Calculated properties

When La4PoTe3 (Pm-3m) is calculated with rev-vdW-DF2, the N(E) within ~0.4 eV of EF is 0.569 states/eV per atom, the largest normal-mode wavenumber at the simulation cell's Brillouin-zone center is 144.1 cm⁻¹ and the alloy formation enthalpy from the Fm-3m parent compounds LaPo and LaTe is 6.149 meV/atom. We ran HSE06 on a neutral germanium monovacancy (V_Ge) (site 11 of 14) in CGe14Sn (P3m1) (supercell size: 48 atoms) and found that its N(E) within ~0.4 eV of EF is 0.135 states/eV per atom. We ran HSE03 on a neutral potassium self-interstitial (K_i) in K8Na3Tl13 (R-3m) (supercell size: 24 atoms) (remark: doubtful: the average over energy may be far from the value at the Fermi level itself, and can even change the other way) and found that its N(E) within ~0.4 eV of EF is 0.291 states/eV per atom. We ran PBEsol on neutral antisite zirconium on the aluminum sublattice (Zr_Al) (site 1 of 4) in Al8YZr3 (P3m1) (supercell size: 36 atoms) and found that its N(E) within ~0.4 eV of EF is 0.503 states/eV per atom. We ran r2SCAN on a neutral titanium monovacancy (V_Ti) in C3TiZr2 (I4/mmm) (supercell size: 30 atoms) and found that its N(E) within ~0.4 eV of EF is 0.280 states/eV per atom. We ran PBEsol on a neutral selenium monovacancy (V_Se) (next to 1 Ca, 3 Sc and 2 Y) in CaSc2Se4Y (P2/m) (supercell size: 32 atoms) and found that its N(E) within ~0.4 eV of EF is 0.502 states/eV per atom. We ran r2SCAN+SOC on germanium-site carbon (C_Ge) in ordered Hf0.5Ti4.5Ge3 (P312) (sublattice concentration 1/12) and found that its N(E) within ~0.4 eV of EF is 0.681 states/eV per atom. We ran HSE06 on CuMgNiSc (F-43m) and found that its N(E) within ~0.4 eV of EF is 0.517 states/eV per atom. We ran HSE06 on As2FeRhSr (I-4m2) and found that its N(E) within ~0.4 eV of EF is 0.294 states/eV per atom. When WPt5 (R32) is calculated with HSE06, the N(E) within ~0.4 eV of EF is 0.630 states/eV per atom. We ran HSE06 on niobium-site titanium (Ti_Nb) in Hf2NbSb (P4/mmm) (sublattice concentration 1/8) and found that its N(E) within ~0.4 eV of EF is 0.517 states/eV per atom. When C2SeSnZr4 (P-6m2) is calculated with HSE06 (remark: doubtful), the N(E) within ~0.4 eV of EF is 0.233 states/eV per atom. When Al3CaCu2 (P6/mmm) is calculated with HSEsol (remark: doubtful), the N(E) within ~0.4 eV of EF is 0.211 states/eV per atom. We ran v2-sregTM on platinum-site iridium (Ir_Pt) in O6PtRa2Sc (Fm-3m) (sublattice concentration 1/4) (remark: doubtful: the cells may be in different spin or electronic states, so their differences needn't come from the stated change) and found that its N(E) within ~0.4 eV of EF is 0.454 states/eV per atom. We ran PBEsol on Sn substituting for Hf (next to 2 C and 4 N) in Hf3CN2 (P4/mmm) (1 in 24) and found that its N(E) within ~0.4 eV of EF is 0.245 states/eV per atom. When a neutral strontium self-interstitial (Sr_i) in Ag3Sr5 (Fmmm) (supercell size: 32 atoms) is calculated with HSE06, the N(E) within ~0.4 eV of EF is 0.618 states/eV per atom.